| Compound | Symmetry | experiment | Theory | Result |
|---|---|---|---|---|
| iron difluoride | P-31m, #162 | FeF2 (amorphous): saturation moment per atom 1.3 μB (film, approximate; saturated at high field, below 21 K, magnetization) | r²SCAN+U | magnetic moment per atom 0.44 Bohr magnetons per atom |
| KCoCl$_{4}$ | I4$_{1}$/a, #88 | - | r²SCAN+U | mass per unit volume 2.32 g/cm^3; energy above the lowest-energy combination of other phases 62 meV/atom |
| Ba$_{2}$Mg(BO$_{3}$)$_{2}$ | R-3m, #166 | - | HSE | magnetic moment per atom 0.00 Bohr magnetons per atom |
| Li$_{6}$Zr$_{2}$O$_{7}$ | C2/c, #15 | - | r²SCAN | mass per unit volume 3.57 g/cm^3; energy above the lowest-energy combination of other phases -14 meV/atom; cohesive energy (E$_{coh}$) 5.49 eV atom⁻¹ |
| AgAu$_{2}$SI | P4/nmm, #129 | - | HSE | calculated band gap 0.96 eV |
| Mn3Si2Te6 | P-31c | - | r²SCAN | magnetic moment per atom 0.45 Bohr magnetons per atom |
| YScAl$_{3}$ | Pmmn, #59 | - | r²SCAN | formation enthalpy -0.28 eV atom⁻¹ |
| Sr$_{2}$ZnO$_{2}$I$_{2}$ | Cmce, #64 | - | r²SCAN+rVV10 | modulus of elasticity in shear 23 GPa; E 55 GPa |
| Eu$_{2}$IF$_{3}$ | P-3m1, #164 | - | r²SCAN+rVV10 | magnetic moment per atom 2.33 Bohr magnetons per atom |
| BaAs | P4$_{1}$2$_{1}$2, #92 | - | GGA-PBE | magnetic moment per atom 0.00 Bohr magnetons per atom |
| CaWMoO7 | #1 | - | r²SCAN | modulus of elasticity in shear 41 GPa; E 103 GPa |
| CsCuZn2Te3 | P42/mmc | - | r²SCAN+rVV10 | calculated band gap 0.73 eV |